DFT results

HSE06 run on Mg2Pb3S5 [C2/m] finished: computed maximum bandgap in the neighbourhood of the Fermi energy = 0.705 eV, computed highest occupied to lowest unoccupied eigenvalue gap = 0.705 eV
r²SCAN run on BaSrTiSe4 [No. 11], neutral vacant Ti site, relative to the pure elements, supercell of 28 atoms finished: E_form = 6.0 eV
r²SCAN run on kotulskite (PdTe) [P63/mmc], (10-10) surface, 10.8 Å film finished: surface formation energy = 0.5 J/m^2
rMS-RPBEl run on Sc4Sb3Se [No. 25], substitutional S on the Se site, 1/4 substitution finished: average DOS within approximately ±0.4 eV of the Fermi level = 0.376 states/eV per atom
PBEsol run on Be3ZnO4 (100) surface [No. 121], film thickness 6.0 Å finished: ionization potential (IP) = 6.7 eV
HSE06 run on NiPbF6 (10-10) surface [No. 148], film thickness 4.5 Å finished: computed bandgap energy = 3.9 eV
rVV10 run on HfVS4 [No. 164], substitutional Bi on the Hf site, 1/6 substitution finished: substitution energy E_sub = 5.3 eV
r²SCAN+SOC run on Nb8Sn (100) surface [No. 139], film thickness 9.8 Å finished: WF = 3.8 eV
PBEsol run on CsSrBi [No. 129] finished: electron effective mass m* = 0.16 m_e
PBEsol+DMFT run on Co2CuAg4Al [No. 99] finished: maximum dynamically screened moment of a d shell in the paramagnetic state = 1.848 μ_B, largest instantaneous d-electron local moment = 1.947 μ_B
GAM run on MgGa2GeO6 [C2/c], (110) surface, 12.9 Å film finished: ionization potential (IP) = 7.2 eV
PBEsol run on MnTiVS4 [Cm], (010) surface, 6.5 Å film (remark: doubtful) finished: average DOS within approximately ±0.2 eV of the Fermi level = 0.628 states/eV per atom, spin polarisation near the Fermi level = -17.50 %, highest spin moment of any atom = 2.884 μ_B
MS-B86bl run on monteponite (cadmium oxide), substitutional Br on the O site, 1/16 substitution finished: average DOS within approximately ±0.4 eV of the Fermi level = 0.038 states/eV per atom
r²SCAN+SOC run on LaCuGa [No. 157], substitutional Pt on the Cu site (next to 3 Ga and 6 La), 1/18 substitution finished: average DOS within approximately ±0.4 eV of the Fermi level = 0.528 states/eV per atom
TASK run on SrTa4O11 [No. 182], substitutional P on the O site (site 2 of 3), 1/22 substitution finished: net spin magnetization integrated over the cell = 1.011 μ_B, highest spin moment of any atom = 0.414 μ_B
PBEsol run on MgZn4S3Te2 [No. 8], neutral Cu interstitial, 30-atom supercell (remark: doubtful: the moment doesn't fit the electron count, so bands are partly filled on this k-mesh) finished: net spin magnetization integrated over the cell = 0.875 μ_B, highest spin moment of any atom = 0.063 μ_B
SevenNet-0 (machine-learned potential) run on D03 triiron aluminide, substitutional Cr on the Al site, 1/8 substitution finished: substitution energy E_sub = 1.1 eV
SevenNet-0+D3(BJ) (machine-learned potential) run on Ga6NP2As3 [No. 6], substitutional O on the N site, 1/4 substitution finished: substitution energy E_sub = -2.3 eV
optB88-vdW run on SrAg2Al2 [No. 67], substitutional Cd on the Al site (4-fold site), 1/12 substitution finished: average DOS within approximately ±0.4 eV of the Fermi level = 0.499 states/eV per atom
r²SCAN run on Sc2MnAgC [No. 123], neutral vacant Mn site, 30-atom supercell (remark: not the ground state) finished: mean outward NN displacement Δr around the defect = 0.014 Å, maximum host-atom displacement Δr_max = 0.044 Å
PBEsol run on VZrCN [No. 166], substitutional Mn on the vanadium site, 1/8 substitution finished: unit cell dimension a = 3.110 Å, c = 29.83 Å, average distance from the dopant site to its 6 nearest neighbors = 2.101 Å, volume change per atom = 0.182 %
r²SCAN run on Au12Ag3Ga [No. 123] finished: unit cell dimension a = 4.139 Å, c = 16.21 Å
r²SCAN+rVV10 run on Zr2Ir3PtSi4 [No. 115], neutral vacant Ir site (5-fold site), 40-atom supercell finished: average DOS within approximately ±0.4 eV of the Fermi level = 0.350 states/eV per atom
r²SCAN run on SnTaNbO6 (010) surface [No. 8], film thickness 7.7 Å finished: CBM depth below vacuum = 3.5 eV